{"formula": "the Σ53 (720)[001] symmetric tilt grain boundary in fcc Ir", "xc": "r²SCAN", "remark": "this method missed its lab check", "grain boundary energy (γgb) [J m⁻²]": 1.99, "excess volume per unit area [Å]": 0.43}
{"formula": "pristine (110) facet of W", "case": "ordered monolayer of the thiol C11H22S (R-SH → RS* + ½ H2, R = undec-10-enyl), molecules packed at 4.04 per nm², 2 to a cell", "xc": "BEEF-vdW on rev-vdW-DF2 geometries", "remark": "not checked against measurements", "average reaction energy per adsorbate (uncoated surface and gas as reference, negative = favourable) [eV]": -2.77, "Φ_bare [eV]": 5.07}
{"formula": "bare Ru(0001)", "case": "C atom (in C14H17Ru; bonded to 3 H and C) of the adsorbed product of the step Ru(EtCp)2 → C14H17Ru* + H* (Ru(EtCp)2 dissociates at a C-H bond of an ethyl's CH3), coverage 0.99 per nm²", "xc": "r²SCAN ΔSCF on r²SCAN+rVV10 geometries", "remark": "its lab check passed, but had no case like this; the product may have lower forms; the hole is probably overscreened in this small cell; a charge-transfer final state, so the main line may lie higher", "binding energy Eb of the carbon 1s level with respect to the Fermi energy after calibration to one experimental line [eV]": 285.98}
{"formula": "(0001) surface of β-Si3N4 bearing 6.0 OH and 6.0 NH per nm², after 0.7 OH per nm² were replaced by F", "case": "surface unit cell of 1.50 nm²", "xc": "RPBE//r²SCAN+rVV10", "remark": "the starting surface has a lower form", "ΔE_vac vs. the unmodified surface (referenced to the potential deep in the slab) [eV]": -0.04}
{"formula": "low-density amorphous structure of InGaZnO4 at 4.75 grams per cubic centimetre", "case": "O atom (bonded to 1 Ga and 3 Zn; 3.27 Å from the defect) at interstitial H (charge +1; as a hydroxyl; nearest metals Ga at 2.4 Å, Ga at 2.6 Å, Zn at 2.7 Å, Zn at 2.9 Å and In at 3.2 Å)", "xc": "r²SCAN", "remark": "not checked against measurements; a learned potential made the glass; without the cell's charged background, about 0.2 eV higher per unit of positive charge; with the core hole its sign may differ", "initial-state contribution to the O 1s binding energy shift from the average over O atoms in the defect-free film [eV]": 0.34, "O 1s binding energy shift in the initial-state approximation, relative to the same atom without the defect [eV]": 0.44}
{"formula": "4H-SiC(0001), with one H on each top Si atom", "case": "reaction Si-H* + MoOCl4 → Si-Cl* + MoHOCl3, 0.98 nm² cell, gas at 10 Pa", "xc": "transition-state theory on rev-vdW-DF2//r²SCAN+rVV10", "remark": "this method missed its lab check on sticking probabilities; an electron probably moves on adsorption; on the hexagonally stacked one of this polytype's two terraces; with estimated vibrations", "Arrhenius Ea of the reaction from the adsorbed state at 250 °C [eV]": 1.75, "log k (base 10, k in s⁻¹) for the surface reaction from the adsorbed state at 250 °C": -4.8}
{"formula": "ZrSiO4", "sg": "I41/amd, tetragonal", "case": "vacancy on the Si sublattice, charge -3, spin 1/2, about Cs symmetry, nucleus: Zr with 8 O at 2.06 to 2.27 Å, 2.06 Å from the atom with the most spin", "xc": "PBEsol on HSE06 geometries", "remark": "this charge is never the stable one; the isotropic part is numerically unsure by about 3 MHz; the isotropic part lacks core polarization", "a_iso(⁹¹Zr) [MHz]": 2.36}
{"formula": "a-In–Ga–Zn–O with cation ratio In:Ga:Zn = 1:1:4", "case": "H on metal at an O vacancy holding one H (charge -1; with two electrons trapped on metals)", "xc": "HSE06 on r²SCAN geometries", "remark": "such values missed their lab check, which had only other elements; a learned potential made the glass; most sites may ionize in a larger cell; some sites include a lasting rearrangement of the glass; most sites are probably less stable than at charge +1", "mean magnitude of the ²H quadrupolar coupling constant C_Q over 12 sites [MHz]": 0.064, "minimum magnitude of the ²H quadrupolar coupling constant C_Q over 12 sites [MHz]": 0.050, "max. absolute ²H QCC (C_Q, 12 sites) [MHz]": 0.086, "1σ scatter of absolute ²H C_Q values over 12 sites [MHz]": 0.012, "size of the quadrupole coupling C_Q of ²H (mean over the 3 sites where it's bonded to 1 Ga and 1 Zn) [MHz]": 0.066, "size of the quadrupole coupling C_Q of ²H (mean over the 5 sites where it's bonded to 2 Zn) [MHz]": 0.064}
{"formula": "gas-phase dissociative electron attachment e⁻ + SiMe2(NMe2)2 → SiMe(NMe2)2 + CH3⁻", "xc": "PBE0-D3(BJ)//ωB97X-D3(BJ)", "remark": "not checked against measurements", "0 K thermochemical limit for the reaction [eV]": 3.84}
{"formula": "a-In–Ga–Zn–O with cation ratio In:Ga:Zn = 1:4:1", "case": "O atom (bonded to 1 In, 1 Ga and 1 Zn; 3.61 Å from the defect) at interstitial H (charge +1; as a hydroxyl; nearest metals In at 2.5 Å, In at 2.7 Å, Ga at 3.0 Å, In at 3.2 Å and In at 3.3 Å)", "xc": "LAK on r²SCAN geometries", "remark": "such values missed their lab check; a learned potential made the glass", "oxygen-17 quadrupolar coupling C_Q [MHz]": 4.21}
{"formula": "CoCl2 (10-14) surface", "case": "reaction Co* + Cl* + Hhfac(g) → Co(hfac)* + HCl(g) at a top Co atom (originally bonded to 5 Cl), surface unit cell of 1.49 nm²", "xc": "ωB97M-V//r²SCAN+rVV10", "remark": "not checked against measurements", "reaction energy of the ligand's uptake [eV]": 0.32}
{"formula": "one Pt adatom on free-standing monolayer 1H-MoS2 with one Mo replaced by Nb", "xc": "HSE06+rVV10 on r²SCAN+rVV10 geometries", "remark": "the same calculation in r2SCAN+rVV10 missed its lab check", "−ΔE_ads at the most stable site, relative to the free atom [eV]": 3.37, "ETS (through-sheet penetration, free atom = 0) [eV]": 0.20, "lowest-energy-site energy with respect to an adatom on the pristine monolayer [eV]": -0.49, "energy relative to an adatom on the pristine sheet at the transition state for passing through [eV]": 3.08}
{"formula": "AlN(0001) with 3/4 ML NH2 and 1/4 ML NH3 on the top-layer Al atoms", "case": "RuO4 adsorbed, in-plane cell area 1.00 nm², pressure of the gas 10 Pa", "xc": "transition-state theory on HSE06-D3(BJ)//r²SCAN+rVV10", "remark": "not checked against measurements; the polar slab has an unscreened field", "log₁₀ of the equilibrium fractional surface coverage of the undissociated molecule at 250 °C, reactions excluded": -7.8}
{"formula": "CH2CHC(O)CHCHCCH/Mo(110)", "xc": "RPBE//rev-vdW-DF2", "remark": "the same calculation in rev-vdW-DF2 missed its lab check on binding energies", "G_ads (harmonic), 10 Pa, 200 °C [eV]": -3.27, "G_ads (harmonic), 10 Pa, 300 °C [eV]": -2.91, "G_ads (harmonic), 10 Pa, 400 °C [eV]": -2.55}
{"formula": "TiO2 (anatase, 16 f.u.) with 1 of the Ti sites occupied by Mg and 1 of the O sites vacant", "case": "lowest in energy of the arrangements tried, cell shape and volume relaxed", "xc": "r²SCAN+rVV10", "remark": "this method missed its lab check; these methods wrongly put other TiO2 phases below rutile", "energy difference ΔE relative to the rutile structure [meV per formula unit]": 13.4}
{"formula": "bcc Ta Σ3[1-10](33-2)/(-1 -1 14) ATGB", "xc": "LAK + Landauer transport", "remark": "the same calculation in r2SCAN missed its lab check", "resistance-area product [fΩ m²]": 0.561, "electron reflection coefficient R (mean), (33-2) side incidence [%]": 47.4, "electron reflection coefficient R (mean), (-1 -1 14) side incidence [%]": 49.0, "ballistic Landauer conductance per unit area [×10¹⁵ S/m²]": 0.8598}